α-alumina in R-3c, no. 167, Al-site Sb, electrically neutral by PBEsol (partly with r2SCAN force constants) + T-matrix (remark: not checked against measurements) → ν_res for phonon scattering 3.6 THz
magnesium oxide, O-site P, total magnetization (μB): 1 for q = +2, 2 for q = +1 by HSE06 (remark: one charge is never the lowest (negative U)) → (2+/+) thermodynamic transition level above the valence band edge 1.74 eV, (2+/+) thermodynamic transition level below the conduction band edge 4.80 eV
gas-phase protolysis RuCp2 + CH3OH → Ru(CH3O)Cp + CpH by ωB97X-D3(BJ) → molar reaction entropy ΔrS at T = 298 K and p = 1 bar 67.3 J/(mol K), ΔZPE_rxn -5.1 kJ mol⁻¹
tetragonal HfCo2Si2 in I4/mmm, no. 139 by r2SCAN → a 3.6992 angstrom, cell parameter along the c axis 9.5481 angstrom
Ni in place of one Cu atom in the top plane of the Cu(110) surface by rev-vdW-DF2 (remark: this method missed its lab check on pure metals) → E_f(Ni_Cu) referenced to solid Cu and FM bulk Ni 0.43 eV, E_segr from a like site at 3.7 Å depth to this site (negative if exothermic) 0.48 eV
NH3* → NH2* + H* on Cp-precovered Mo(110) (2.3 Cp/nm²), cell cross-section 1.75 nm^2 by r2SCAN+rVV10//rev-vdW-DF2 (remark: the same calculation in rev-vdW-DF2 missed its lab check on clean surfaces' barriers; any barrier to entering the layer is left out) → TS energy vs. gas-phase reactant -0.24 eV
gas-phase dissociation Ti(OtBu)3 → Ti(OtBu)2 + OtBu by ωB97M-V//ωB97X-D3(BJ) (remark: not checked against measurements) → dissociation energy at 0 K 4.72 eV
O vacancy holding two H in amorphous InGaZnO4, mean across sites, EF at CBM, reservoirs ½O2 and ½H2 by HSE06 (remark: a learned potential made the glass; not checked against measurements; some of its traps are shallow in r2SCAN, and may ionise in a larger cell) → defect formation energy, q = 0 3.81 eV
co-substituted antipolar Pbca-HfO2 with Nb at a cation fraction of 12.5% and N at an anion fraction of 6.25%, 0 GPa, Hf28Nb4O60N4 quasirandom supercell, single configuration by HSE06 on r2SCAN+rVV10 geometries (remark: not checked against measurements) → theoretical band gap Eg (counting any defect levels) 3.71 eV
isolated slab with 5 metal-atom layers built from bulk P21/c Hf0.5Zr0.5O2 in the (111) orientation, Hf/Zr in alternate layers, double-sided adsorption, 4 HF per side, cell area 49 Å² by one-shot HSE06 on r2SCAN+rVV10 orbitals and geometries (remark: not checked against measurements; sensitive to the arrangement of H) → ΔIP vs. bare film (bulk VBM reference, mean of both surfaces) 0.26 eV
Mo vacancy on Mo/Si-terminated A15 Mo3Si(211), bulk-truncated surface, most stable termination by RPBE (remark: not checked against measurements; this ideal face wouldn't be stable in equilibrium) → effective energy of formation at 300 °C with respect to the bulk stoichiometric crystal 0.50 eV
amorphous In-Ga-Zn oxide (In:Ga:Zn = 2:3:1), In atom (bonded to 6 O; 3.97 Å from the defect) at interstitial H (charge +1; as a hydroxyl; nearest metals Ga at 2.4 Å, Zn at 2.8 Å, In at 2.8 Å, In at 3.4 Å and In at 3.5 Å) by r2SCAN (remark: such values missed their lab check, which had only other elements; a learned potential made the glass) → ¹¹⁵In nuclear quadrupole coupling constant (C_Q) -222 MHz, quadrupolar asymmetry parameter ηQ 0.81
low-cristobalite SiO2 (101) facet terminated by single silanols at 4.9/nm², Mg atom (in C16H36MgN4; bonded to 2 N, and to 2 O of the surface) of reacted bis(N,N'-diisopropylacetamidinato)magnesium (turned into C16H36MgN4 (with H2 from the slab, on O)), adsorbed at a surface density of 0.61 × 10¹⁴ per cm² by r2SCAN on r2SCAN+rVV10 geometries (remark: other products may be lower) → net Bader charge of the magnesium atom in the ground state 1.67 e, final-state Bader charge of Mg, including the core-hole charge 2.27 e, number of electrons gained by the adsorbate on core-hole formation from Bader analysis, which overestimates the charge transfer 0.16
the gas-phase reaction Si(GeH3)(OMe)3 → Si(OMe)3 + GeH3 by r2SCAN-D4//PBE0-D3(BJ) → bond dissociation enthalpy at 298 K 298.8 kJ mol⁻¹
HF-mediated Ga–O bond scission in the Ga2O3 model cluster Ga(OH)2(H2O)-OGa(OH)2(H2O) in water, plus 3 explicit H2O, etchant conc. 1 M, route beginning with attachment of the incoming group to the metal by r2SCAN-D4/SMD//B3LYP-D4 (remark: this method missed its lab check; includes the metal's uptake of water; the metal may hold too few waters; forms with a further bridge, which can be much lower, were left out) → Gibbs energy change ΔG for forming the prereaction complex from the separated reactants at 25 °C -16.2 kJ mol⁻¹, G_rel of the 1st TS (forming Ga–F bond, 25 °C, zero at separated reactants) 9.9 kJ mol⁻¹, Gibbs free energy of the intermediate (bond intact, new non-water ligand on the metal) relative to the separated reactants at 25 °C -32.0 kJ mol⁻¹, Gibbs free energy of TS2 (Ga–O bond cleavage) relative to the separated reactants at 25 °C -1.0 kJ mol⁻¹, Gibbs free energy of the product complex relative to the separated reactants at 25 °C -22.9 kJ mol⁻¹
gaseous WClBr3, name: tribromochlorotungsten by ωB97M-V//ωB97X-D3(BJ) → E(cation//cation) − E(cation//neutral) -0.21 eV, anion relaxation energy (E_relaxed − E_neutral geometry) -0.69 eV
amorphous Si3N4 surface with 4.3 NH2 nm⁻² and 4.3 NH nm⁻², reaction [C5H7O2]* + Mo(PhEt)2 → [C5H7O2]Mo(PhEt)* + PhEt (Mo(PhEt)2 = bis(ethylbenzene)molybdenum) at a full inhibitor layer of acetylacetone (enol) (bound by Hacac + NH2* → C5H7O2* + NH3; 3.4 per nm²), less one molecule per cell,, simulation cell cross-section 1.16 nm² by optB88-vdW//r2SCAN+rVV10 (remark: not checked against measurements; its edge-sharing tetrahedra may be unusually reactive; one patch of a glass that a learned potential made; the slab has a lower form) → reaction energy from the separated reactants to the separated products 0.07 eV
hydroxylated bixbyite In2O3(111) surface with 3.4 bridging OH/nm², band of the bend of OH bonded to three In (the lower in wavenumber of 2 such; one mode per cell) at the reacting site before the step O-H* + MoO2Cl2 → O-MoO2Cl* + HCl, supercell cross-section 1.8 nm² by rev-vdW-DF2 (remark: such values missed their lab check in r2SCAN+rVV10) → band position (harmonic approximation) 573 cm^-1
aqueous [Ga(NH3)3(H2O)3]³⁺, octahedral, singlet by ωB97M-V/SMD//B3LYP-D4 with no outer waters → q_IAO(Ga) 1.35 e, average intrinsic atomic orbital (IAO) charge per ammonia ligand 0.32 e, mean IAO fragment charge per aquo ligand 0.23 e, charge of the most positive hydrogen atom in the intrinsic atomic orbital basis 0.449 e
rhombohedral germanium telluride, N in an interstitial position by r2SCAN+rVV10 with HSE06 band edges (remark: a charge may not be stable; a lower state may be missing; spin-orbit coupling matters here, and is left out; this method missed its lab check) → (−/3−) thermodynamic transition level above the valence band edge 0.47 eV, (−/3−) thermodynamic transition level below the conduction band edge 0.25 eV
the gas-phase dissociative electron attachment e⁻ + IrH(PF3)3 → Ir(PF3)3 + H⁻ by PBE0-D3(BJ)//ωB97X-D3(BJ) (remark: not checked against measurements) → thermochemical reaction threshold ΔE(0 K) 2.82 eV
trigonal Ni2In3 in P-3m1, no. 164 by RPBE (remark: not checked against measurements) → a-axis Drude plasma energy squared 26.9 eV², square of the intraband plasma energy along the c axis 16.4 eV²
Ru(0001) (clean surface), tricarbonyl(trimethylenemethane)ruthenium adsorbed on a full inhibitor layer of benzotriazole (bound by benzotriazole → C6H5N3*; 1.9 per nm²), less one molecule per cell,, simulation cell cross-section 1.57 nm² by rev-vdW-DF2//r2SCAN+rVV10 (remark: not checked against measurements) → molecular ΔE_ads (negative for binding) -3.09 eV
reaction Ir(MeCp)(chd)* + O* → Ir(cyclo[CH2CHCHCHCHCH])(MeCp)* + OH* on Ir(111) precovered with 5.0 O per nm², 1.61 nm² cell, chd: 1,3-cyclohexadiene by harmonic transition-state theory on rev-vdW-DF2 (remark: this method missed its lab check on clean surfaces' barriers; may be too fast, as any rise to the separated fragments isn't counted) → log10 of the forward reaction rate per site in s⁻¹ at unit coverages and 200 °C 2.4, log10 of the forward reaction rate per site in s⁻¹ at unit coverages and 300 °C 4.4, log10 of the forward reaction rate per site in s⁻¹ at unit coverages and 400 °C 5.8